Simulation summary

Formula & Space group & System & Theory & Mean outward shift of the defect site's first shell of neighbours [Å] & Largest shift of a host atom [Å] \\
\hline
TaC & F-43m & neutral Ta vacancy, 32-atom cell & PBE & 0.150 & 0.150 \\
CoFe & Cmmm, #65 & neutral Fe_{Co} defect, 32-atom cell & PBEsol & -0.001 & 0.015 \\
ordered GaP0.2As0.8 & Cm, #8 & neutral V_{As} defect (site 4 of 4), 30-atom cell & r2SCAN & -0.204 & 0.596 \\
ordered WS0.5Se1.5 & P3m1, #156 & neutral V_{W} defect (next to 6 Se), 24-atom cell & PBE+D3(BJ) & -0.057 & 0.063 \\